Simulation summary

We ran HSE06 on monoclinic TaW2Mo (C2/m) and found that its computed energy band gap is 0.00 eV.
When fergusonite lutetium orthoniobate (C2/c) (uniaxially strained by +1.6% along [100]) is calculated with HSE06, the computed energy band gap is 5.32 eV.
We ran ωB97X on Ba5AsP7 (Cm) and found that its computed energy band gap is 5.64 eV.
We ran r²SCAN0 on calcium titanate-type magnesium aluminum oxide and found that its computed energy band gap is 8.78 eV.
We ran GLLB-SC on orthorhombic tridymite (silicon dioxide) (C222_1) (-1% (100) biaxial strain) and found that its computed energy band gap is 10.11 eV. Measurements on unstrained SiO2 (quartz, P3121) find a band gap of 9.0 eV (approximate).
When rhombohedral LaZnPO (R-3m) (uniaxially strained by -1.5% along [11-20]) is calculated with HSE03, the computed energy band gap is 1.80 eV. When unstrained LaZnPO (phase not stated) is measured, the optical gap is 1.7 eV (direct allowed; weak absorption tail below 3 eV, assigned with bulk data and calculations, optical absorption).
When Al2S3 (R-3c) (at 4 GPa) is calculated with HSE06, the computed energy band gap is 3.42 eV. Experiment gives Al2S3 (α, P61) at ambient pressure a band gap of 4.1 eV (300 K).
When tetragonal Ba4Co2Ag2CN (I4/mmm) is calculated with HISS, the computed energy band gap is 0.00 eV.
When rhombohedral LuZnAsO (R-3m) is calculated with BLYP, the computed energy band gap is 0.65 eV.
We ran PBEsol+DMFT on BaRhCoAs2 (F222) and found that its computed energy band gap is 0.00 eV.
We ran r²SCAN+SOC on monoclinic YScAl2Ge2 (Pm) and found that its computed energy band gap is 0.00 eV.
When La6IrO12 (R-3) (+2.4% uniaxial strain along [0001], other dimensions held) is calculated with PBEsol, the computed energy band gap is 0.58 eV.